{"formula": "(100) Au2LaSi2 surface", "sg": "#139", "case": "d_slab = 6.6 Å", "xc": "PW91", "electronic DOS in a window of about ±0.2 eV centered on the Fermi energy [states/eV per atom]": 0.518}
{"formula": "(010) Sb2SeTe2 surface", "sg": "#6", "case": "d_slab = 6.3 Å", "xc": "PBE", "vacuum work function [eV]": 4.4}
{"formula": "AuCuSn2", "sg": "P-3m1", "case": "(10-10) surface, 11.0 Å film", "xc": "PBE", "remark": "doubtful: it includes the strain energy of another functional's geometry", "E_surf [J/m2]": 0.7}
{"formula": "HfZrTi2O8", "sg": "C222", "xc": "PBE", "average distance between Zr and its 6 nearest neighbours [Å]": 2.083}
{"formula": "w-boron nitride", "sg": "#186", "case": "oxygen-for-nitrogen substitution (O(N)), substitution level 1/18", "xc": "rSCAN", "remark": "doubtful: it includes the strain energy of another functional's geometry", "substitution energy [eV]": 3.5}
{"formula": "(11-20) Al6Ni surface", "sg": "#166", "case": "d_slab = 5.6 Å", "xc": "r2SCAN", "vacuum work function [eV]": 4.3}
{"formula": "Heusler Fe2MnSi", "case": "copper-for-manganese substitution (Cu(Mn)), substitution level 1/8", "xc": "PBEsol", "spin polarisation near the Fermi level [%]": 61.52, "total magnetization of the cell [μB]": 18.47, "maximum site-projected spin moment [μB]": 2.471}
{"formula": "(001) TiSiGe surface", "sg": "#13", "case": "d_slab = 6.3 Å", "xc": "revPBE", "vacuum work function [eV]": 4.4}
{"formula": "(010) PdPtSi2 surface", "sg": "#11", "case": "d_slab = 7.1 Å", "xc": "PBEsol", "mean NN distance [Å]": 2.379, "slab thickness between the outermost nuclei [Å]": 5.273, "min. internuclear distance [Å]": 2.339}
{"formula": "(100) VTiO4 surface", "sg": "#65", "case": "d_slab = 9.7 Å", "xc": "r2SCAN", "vacuum work function [eV]": 6.3}
{"formula": "ditantalum silicide", "case": "(101) thin film, ~10 Å thick, outermost Si replaced by Ni", "xc": "r2SCAN", "vacuum work function [eV]": 4.3}
{"formula": "Ga8CoY2", "sg": "#65", "case": "aluminum-for-gallium substitution (Al(Ga)) (site 3 of 3), substitution level 1/24", "xc": "LDA", "lattice parameter a [Å]": 5.831, "b-axis lattice constant [Å]": 5.846, "unit-cell edge length c [Å]": 10.83, "mean distance between the dopant and its 12 nearest neighbours [Å]": 2.918, "per-atom volume change ΔV/V0 [%]": 0.042}
{"formula": "ordered Sn0.3Si0.7", "sg": "#8", "case": "neutral tin vacancy (V(Sn)) (site 3 of 3), supercell size: 30 atoms, chemical potential limit: Sn-rich", "xc": "vdW-DF", "remark": "doubtful: it includes the strain energy of another functional's geometry", "formation enthalpy [eV]": 1.4}
{"formula": "ordered Si2.5Ge0.5N4", "sg": "#9", "case": "boron-for-silicon substitution (B(Si)) (site 2 of 5), substitution level 1/10", "xc": "PBEsol", "remark": "doubtful: the moment doesn't fit the electron count, so bands are partly filled on this k-mesh", "calculated widest band gap in the vicinity of the Fermi level [eV]": 4.245, "calculated electronic gap between occupied and empty levels [eV]": 0.000}
{"formula": "SnGeH", "case": "2D form", "xc": "PBE", "IP [eV]": 4.7}
{"formula": "WNbTe4", "sg": "#8", "case": "phosphorus-for-tellurium substitution (P(Te)) (site 2 of 4), substitution level 1/24", "xc": "r²SCAN+rVV10", "electronic DOS in a window of about ±0.4 eV centered on the Fermi energy [states/eV per atom]": 0.438}